Simulation summary

Within r2SCAN, Ti-site Mn in Ti<sub>3</sub>IrPdIn<sub>3</sub> (space group P-6) (site fraction 1/9) is found to have a lattice parameter a of 7.347 Å, a c of 3.064 Å, an average bond length at the dopant site (12 nearest neighbors) of 2.924 Å and a relative variation of the volume per atom of 0.040 %.
Si-site Pb in Hf<sub>5</sub>Si<sub>3</sub> (space group P6<sub>3</sub>/mcm) (site fraction 1/12) was studied in r2SCAN, where its lattice parameter a equals 7.910 Å, its c equals 5.514 Å, its average bond length at the dopant site (11 nearest neighbors) equals 2.985 Å and its relative variation of the volume per atom equals 2.032 %.
Within r2SCAN, Sr2Mg5Si3 (space group Cmm2) is found to have a lattice parameter a of 6.360 Å, a length of lattice vector b of 6.365 Å and a c of 11.87 Å.
Within r2SCAN, Ti substituting for Si in chalcopyrite ZnSiP2 (space group I-42d) (1 in 10) is found to have a lattice parameter a of 5.386 Å, a c of 10.55 Å, an average bond length at the dopant site (4 nearest neighbors) of 2.371 Å and a relative variation of the volume per atom of 1.109 %.
Si substituting for In in Sc4InC2S (space group P-6m2) (1 in 4) was studied in r2SCAN, where its lattice parameter a equals 3.396 Å, its c equals 13.45 Å, its average bond length at the dopant site (12 nearest neighbors) equals 3.307 Å and its relative variation of the volume per atom equals -1.420 %.
A freestanding sheet of LiCN<sub>4</sub>H<sub>2</sub>O was studied in HSE06, where its lattice parameter a equals 3.505 Å, its length of lattice vector b equals 7.281 Å and its thickness t measured between outermost atomic centres equals 6.888 Å.
P substituting for S (site 1 of 4) in SnMoS2Se2 (space group P1) (1 in 12) was studied in r2SCAN+rVV10, where its lattice parameter a equals 3.401 Å, its length of lattice vector b equals 6.482 Å, its c equals 12.66 Å, its average bond length at the dopant site (3 nearest neighbors) equals 2.494 Å and its relative variation of the volume per atom equals -0.526 %.
Ni-site Al in PdNi<sub>2</sub>Se<sub>2</sub> (space group C2/m) (site fraction 1/16) was studied in r2SCAN, where its lattice parameter a equals 11.98 Å, its length of lattice vector b equals 10.52 Å, its c equals 5.690 Å, its average bond length at the dopant site (9 nearest neighbors) equals 2.645 Å and its relative variation of the volume per atom equals 0.992 %.
In<sub>2</sub>Al<sub>4</sub>N<sub>5</sub>As (space group P3m1) was studied in PBEsol, where its lattice parameter a equals 3.351 Å and its c equals 17.02 Å.
P-site Si (site 1 of 3) in In<sub>2</sub>Ga<sub>2</sub>P<sub>3</sub>Sb (space group P3m1) (site fraction 1/12) was studied in r2SCAN, where its lattice parameter a equals 4.089 Å, its c equals 13.86 Å, its average bond length at the dopant site (4 nearest neighbors) equals 2.461 Å and its relative variation of the volume per atom equals 0.031 %.
Within r2SCAN, Ni-site Ga in PdNiGe (space group P4/nmm) (x_Ga = 25%) is found to have a lattice parameter a of 3.659 Å, a c of 6.335 Å, an average bond length at the dopant site (8 nearest neighbors) of 2.599 Å and a relative variation of the volume per atom of 4.754 %.
Within r2SCAN, Tl-site Zn (next to 2 At and 4 Br) in Tl<sub>4</sub>Br<sub>3</sub>At (space group Cmmm) (site fraction 1/16) is found to have a lattice parameter a of 9.507 Å, a length of lattice vector b of 13.59 Å, a c of 4.796 Å, an average bond length at the dopant site (6 nearest neighbors) of 3.173 Å and a relative variation of the volume per atom of -1.968 %.
Within PBEsol, Pd-site Au in Hf<sub>2</sub>PdAg<sub>3</sub> (space group P4mm) (site fraction 1/4) is found to have a lattice parameter a of 3.486 Å, a c of 8.721 Å, an average bond length at the dopant site (10 nearest neighbors) of 2.868 Å and a relative variation of the volume per atom of 0.590 %.
Ge substituting for Al in CuAlBr4 (space group P-42c) (1 in 4) was studied in r2SCAN, where its lattice parameter a equals 5.747 Å, its c equals 10.73 Å, its average bond length at the dopant site (4 nearest neighbors) equals 2.529 Å and its relative variation of the volume per atom equals 1.038 %.
Pb substituting for Al in In2AlAs3 (space group P21) (1 in 4) was studied in r2SCAN, where its lattice parameter a equals 4.273 Å, its length of lattice vector b equals 6.964 Å, its c equals 11.24 Å, its average bond length at the dopant site (4 nearest neighbors) equals 2.767 Å and its relative variation of the volume per atom equals 3.659 %.
Within HSE06, P substituting for S in LaSF (space group P4/nmm) (1 in 8) is found to have a lattice parameter a of 4.044 Å, a c of 7.031 Å, an average bond length at the dopant site (13 nearest neighbors) of 3.220 Å and a relative variation of the volume per atom of 0.890 %.
Ag substituting for Sn (site 1 of 2) in SnS2 (space group R-3m) (1 in 12) was studied in r2SCAN+rVV10, where its lattice parameter a equals 3.655 Å, its c equals 53.41 Å, its average bond length at the dopant site (6 nearest neighbors) equals 2.530 Å and its relative variation of the volume per atom equals -0.819 %.
Y-site Lu in Mg<sub>3</sub>Y<sub>3</sub>Rh<sub>2</sub>Zn (space group P31m) (site fraction 1/9) was studied in r2SCAN, where its lattice parameter a equals 7.365 Å, its c equals 4.025 Å, its average bond length at the dopant site (11 nearest neighbors) equals 3.138 Å and its relative variation of the volume per atom equals -0.573 %.
Mo-site vanadium in CrMoF<sub>6</sub> (space group R-3) (site fraction 1/4) was studied in HSE06, where its lattice parameter a equals 5.194 Å, its c equals 13.62 Å, its average bond length at the dopant site (6 nearest neighbors) equals 1.951 Å and its relative variation of the volume per atom equals -1.186 %.
Within r2SCAN, SrMgSi (space group Pnma) is found to have a lattice parameter a of 7.820 Å, a length of lattice vector b of 4.599 Å and a c of 8.467 Å.
Within HSE06, Fe substituting for Si in beta-Y2Si2O7 (space group C2/m) (1 in 6) is found to have a lattice parameter a of 6.921 Å, a length of lattice vector b of 8.961 Å, a c of 4.800 Å, an average bond length at the dopant site (4 nearest neighbors) of 1.761 Å and a relative variation of the volume per atom of 1.710 %.
Within r2SCAN, Si-site Ge in MgLaRhSi<sub>2</sub> (space group I-4m2) (site fraction 1/10) is found to have a lattice parameter a of 4.174 Å, a c of 10.88 Å, an average bond length at the dopant site (5 nearest neighbors) of 2.604 Å and a relative variation of the volume per atom of 0.516 %.
Zn-site In in Ag<sub>5</sub>ZnSb (space group P4/mmm) (x_In = 12.5%) was studied in PBEsol, where its lattice parameter a equals 4.047 Å, its c equals 8.007 Å, its average bond length at the dopant site (12 nearest neighbors) equals 2.896 Å and its relative variation of the volume per atom equals 0.774 %.
Nb2Cr3Si (space group P63/mmc) was studied in r2SCAN, where its lattice parameter a equals 4.831 Å and its c equals 8.123 Å.
Within PBEsol, Ti substituting for V in TaVPd6 (space group P4/mmm) (1 in 4) is found to have a lattice parameter a of 5.501 Å, a c of 3.881 Å, an average bond length at the dopant site (12 nearest neighbors) of 2.741 Å and a relative variation of the volume per atom of 0.271 %.
Al-site Be (next to 3 C) in Al<sub>8</sub>C<sub>3</sub>N<sub>4</sub> (space group R-3m) (site fraction 1/24) was studied in r2SCAN, where its lattice parameter a equals 3.183 Å, its c equals 55.65 Å, its average bond length at the dopant site (3 nearest neighbors) equals 1.744 Å and its relative variation of the volume per atom equals -1.369 %.
Within r2SCAN, Rh-site Ir in Mg<sub>2</sub>RhAl<sub>3</sub> (space group R-3m) (x_Ir = 25%) is found to have a lattice parameter a of 5.269 Å, a c of 12.45 Å, an average bond length at the dopant site (6 nearest neighbors) of 2.578 Å and a relative variation of the volume per atom of -0.075 %.
Within r2SCAN, C-site Ge in WMo<sub>2</sub>C<sub>3</sub> (space group P-62m) (site fraction 1/18) is found to have a lattice parameter a of 5.093 Å, a c of 2.856 Å, an average bond length at the dopant site (6 nearest neighbors) of 2.353 Å and a relative variation of the volume per atom of 3.151 %.
Sn-site Ge (6-fold site) in CaSn<sub>2</sub>O<sub>4</sub> (space group Imma) (site fraction 1/8) was studied in r2SCAN, where its lattice parameter a equals 6.145 Å, its length of lattice vector b equals 7.532 Å, its c equals 9.055 Å, its average bond length at the dopant site (6 nearest neighbors) equals 1.939 Å and its relative variation of the volume per atom equals -2.672 %.
Bi-site Se in Ca<sub>4</sub>Bi<sub>2</sub>O (space group I4/mmm) (site fraction 1/10) was studied in r2SCAN, where its lattice parameter a equals 4.707 Å, its c equals 16.55 Å, its average bond length at the dopant site (9 nearest neighbors) equals 3.266 Å and its relative variation of the volume per atom equals -0.989 %.
Hf-site Ti in Ca<sub>3</sub>HfPd<sub>4</sub> (space group P4/mmm) (site fraction 1/4) was studied in r2SCAN, where its lattice parameter a equals 3.387 Å, its c equals 14.35 Å, its average bond length at the dopant site (8 nearest neighbors) equals 2.746 Å and its relative variation of the volume per atom equals -1.001 %.
YBr3 (space group R-3) was studied in r2SCAN+D3(BJ), where its lattice parameter a equals 7.087 Å, its c equals 19.13 Å, its mass density equals 3.934 g/cm³, its average nearest-neighbor distance equals 2.796 Å and its mean interlayer distance equals 6.378 Å. In experiments on it, a = 7.072, c = 19.15 Å (BiI3 type) and the density is 3.95 g/cm³ (FeCl3 type).